{"compound": "(010)-oriented BaGa₂O₃S surface", "space_group": "Imm2", "method": "DFT (r2SCAN)", "E_surf [J m⁻²]": 0.73}
{"compound": "CaAuBi", "space_group": "F-43m", "system": "(110) surface", "method": "r2SCAN+rVV10", "E_surf [J m⁻²]": 0.85}
{"compound": "Sm₂Ti₂O₇", "space_group": "Fd3̄m", "method": "hybrid DFT (HSE06)", "remark": "4f levels left out", "computed Eg [eV]": 4.48, "lab value": "band gap 3.5 eV"}
{"compound": "V₂CrRe", "space_group": "Fm3̄m", "method": "DFT (r2SCAN)", "maximum local magnetic moment [μ_B]": 1.77, "μ0M [T]": 0.12, "modulus of the electron spin polarization P(EF) [%]": 44, "energy change from FM to the most stable non-FM ordering [meV per magnetic atom]": -19}